When a free-standing (001) film of 12 cation layers cut from rutile (P42/mnm) TiO2 (bare) is calculated with one-shot HSE06 on r²SCAN+rVV10 orbitals and geometries (remark: not checked against measurements; these methods wrongly put other TiO2 phases below rutile), the energy relative to the bulk rutile (P42/mnm) phase is 291.4 meV per cation.